First-principles data

Calculations on the band of the O-C stretch of CH2 bonded to two Mo and O (one mode per cell) at the reacting site after the step OMe* → H2C=O* + H* (earlier: OMe is adsorbed alone) on pristine Mo(110) (1.1 nm² cell) with rev-vdW-DF2 (remark: not checked against measurements; the product may have lower forms) yield an infrared intensity (per cell, field normal to the surface) of 0.3 km/mol.
Calculations on the band of the torsion of OH bonded to Si (mixed with the bend of OH bonded to In; one mode per cell) at the reacting site before the step In-O-H* + HfCl4 → In-O-HfCl3* + HCl (earlier: InMe3 binds at O-H and loses Me as CH4, then H2O replaces the grafted group's Me with OH, releasing CH4 (twice)) on SiO2(101) (α-cristobalite, 4.9 single silanols/nm²) (1.6 nm² cell) with r2SCAN+rVV10 (remark: not checked against measurements; less sure, as it couples to atoms that were held) yield an infrared intensity (per cell, field normal to the surface) of 11 km/mol.
With r2SCAN+rVV10, we obtain for the band of the symmetric In-C stretch of CH3 bonded to In (one mode per cell) at the reacting site after the step InMe3 → InMe2* + Me* on p(2×2)-O on Ru(0001) at a quarter monolayer in hcp hollows (1.0 nm² cell) (remark: not checked against measurements; the product may have lower forms) an infrared intensity (per cell, field normal to the surface) of 5.5 km/mol.
With PBEsol, we obtain for the band of the bend of CH bonded to three Si (2 modes per cell) at the reacting site after the step SiH4(g) → SiH3* + H* (at an atom of a step's edge and the lower terrace's nearest (bare Si and bare C); with very narrow terraces) on otherwise H-covered 4H-SiC(000-1) with bilayer steps (2.6 nm² cell) (remark: not checked against measurements; the product may have lower forms) an infrared intensity (per cell, field normal to the surface) of 0.2 km/mol.
Calculations on the band of the twist of CH2 bonded to C and N (mixed with the wag of CH2 bonded to C and N; the higher in wavenumber of 2 such; one mode per cell) at the reacting site before the step O-H* + O-SiH2(NEt2)* → (O)2SiH2* + HNEt2 (earlier: SiH2(NEt2)2 binds at O-H and loses NEt2 as HNEt2) on amorphous InGaZnO4 with 6.9 OH per nm² (1.2 nm² cell) with PBEsol (remark: not checked against measurements; one small patch, and a learned potential made the glass; rough, from few k-points) yield an infrared intensity (per cell, summed over both in-plane directions) of 0.4 km/mol.
With rev-vdW-DF2, we obtain for the band of the Si-P stretch of PH2 bonded to Si (mixed with the motion of the slab's own bonds; one mode per cell) at the reacting site after the step PH3(g) → PH2* + H* (at the two atoms of one dimer (bare Si and bare Si)) on silicon (001) (clean, 2x1 reconstruction) (2.4 nm² cell) (remark: not checked against measurements; the product may have lower forms) an infrared intensity (per cell, field normal to the surface) of 2.0 km/mol.
Calculations on the band of the Si-N stretch of NH2 bonded to Hf and Si (4 modes per cell) at the reacting site after the step N-HfCl3* + NH3 → N-HfCl2(NH2)* + HCl (earlier: HfCl4 binds at N-H and loses Cl as HCl) on β-Si3N4(0001) with NH2 and NH coverages of 6.0 and 6.0 nm⁻² (1.5 nm² cell) with rev-vdW-DF2 (remark: not checked against measurements; the product may have lower forms; less sure, as it couples to atoms that were held) yield an infrared intensity (per cell, field normal to the surface) of 67 km/mol.
With rev-vdW-DF2, we obtain for the band of the antisymmetric Al-O stretch of O bonded to three Al and Mo (the higher in wavenumber of 2 such; one mode per cell) at the reacting site after the step MoF6 → MoF5* + F* on pristine (0001) facet of alpha-Al2O3 (1.4 nm² cell) (remark: not checked against measurements; the product may have lower forms) an infrared intensity (per cell, field normal to the surface) of 3.4 km/mol.